the gas-phase reaction Os(CO)5 → Os(CO)4 + CO / r2SCAN-D4//PBE0-D3(BJ) (remark: this method missed its lab check) / bond dissociation enthalpy at 298 K: 195.9 kJ/mol
the gas-phase reaction S(NMe2) → S + NMe2 / PBE0-D3(BJ) (remark: not checked against measurements) / bond dissociation enthalpy at 298 K: 317.3 kJ/mol / reaction entropy at 298 K and 1 bar: 133 J/(mol K)
gas-phase reaction Ni(CO)3(thf) → Ni(CO)3 + THF, thf: tetrahydrofuran / r2SCAN-D4//PBE0-D3(BJ) (remark: this method missed its lab check) / bond dissociation enthalpy at 298 K: 53.6 kJ/mol
gas-phase reaction TiCl3(NH2) → TiCl2(NH2) + Cl / ωB97M-V//PBE0-D3(BJ) / bond dissociation enthalpy at 298 K: 368.8 kJ/mol / Gibbs energy of reaction at 298 K and 1 bar: 331 kJ/mol / Gibbs energy of reaction at 500 K and 1 bar: 304 kJ/mol / Gibbs energy of reaction at 700 K and 1 bar: 278 kJ/mol